Calculated properties

[r2SCAN meta-GGA] SrGa2Se4 (strontium selenogallate) in No. 66: shear modulus = 21 GPa, Young's modulus = 51 GPa
[r2SCAN meta-GGA] K2NaYF6 in No. 225: shear modulus = 21 GPa, Young's modulus = 54 GPa
[r2SCAN meta-GGA] Pd3Cu5 in No. 229: shear modulus = 51 GPa, Young's modulus = 139 GPa
[r2SCAN+U] Bi3V16O32 in No. 1: shear modulus = 64 GPa, Young's modulus = 169 GPa
[r2SCAN meta-GGA] RbLiO in Pnma: shear modulus = 13 GPa, Young's modulus = 35 GPa
[r2SCAN+rVV10] Zr3TaSe8 in R-3m: shear modulus = 20 GPa, Young's modulus = 50 GPa
[r2SCAN meta-GGA] LiH3As2O7 in No. 2: shear modulus = 9 GPa, Young's modulus = 23 GPa
[r2SCAN meta-GGA] CaWO4 (calcium tungstate) in No. 13: shear modulus = 36 GPa, Young's modulus = 95 GPa; vs experiment: CaWO4 (I41/a): Young's modulus 96 GPa; CaWO4 (tetragonal, I41/a): shear modulus 37.23 GPa (293 K, Hill average of single-crystal elastic constants)
[r2SCAN+rVV10] LiUO2(PO4)·4H2O in No. 85: shear modulus = 16 GPa, Young's modulus = 43 GPa
[r2SCAN+rVV10] half-Heusler MgCuSb: shear modulus = 45.2 GPa, Young's modulus = 114 GPa
[r2SCAN meta-GGA] FeCo4Al in No. 156: shear modulus = 107 GPa, Young's modulus = 269 GPa
[r2SCAN+rVV10] Tl4SeI2 in No. 55: shear modulus = 5 GPa, Young's modulus = 14 GPa
[r2SCAN+rVV10] BaZrTe3 in No. 62: shear modulus = 21 GPa, Young's modulus = 54 GPa
[r2SCAN meta-GGA] Y12Co5Bi in No. 71: shear modulus = 31 GPa, Young's modulus = 79 GPa
[r2SCAN+U] PbTi2O6 in No. 12: shear modulus = 66 GPa, Young's modulus = 173 GPa
[r2SCAN+rVV10] As2S5 (arsenic pentasulfide) in No. 43: shear modulus = 9 GPa, Young's modulus = 21 GPa
[r2SCAN meta-GGA] CuNi3O6 in P-1: shear modulus = 48 GPa, Young's modulus = 125 GPa
[r2SCAN meta-GGA] V6SnSi in No. 200: shear modulus = 71 GPa, Young's modulus = 190 GPa
[r2SCAN meta-GGA] Cu3HfSe4 in No. 215: shear modulus = 17 GPa, Young's modulus = 44 GPa
[r2SCAN+U+rVV10] wolframite nickel tungstate: shear modulus = 78 GPa, Young's modulus = 204 GPa
[r2SCAN meta-GGA] β-molybdenum monoboride in No. 63: shear modulus = 207 GPa, Young's modulus = 513 GPa; vs experiment: MoB (α, I41/amd): Young's modulus 345 GPa (298 K)
[r2SCAN meta-GGA] Ca6MnN5 in No. 193: shear modulus = 42 GPa, Young's modulus = 108 GPa
[r2SCAN meta-GGA] Li4ZrNbTe2O12 in No. 1: shear modulus = 90 GPa, Young's modulus = 217 GPa
[r2SCAN meta-GGA] Cr3GeC in No. 63: shear modulus = 95 GPa, Young's modulus = 232 GPa